Calculated properties

β-Ga₂O₃, Hᵢ center by the study of a defect in HSE06 (with r²SCAN's lattice and size correction) -> formation energy of interstitial H⁺ at the valence-band top, from H2 gas, by HSE06 -2.29 eV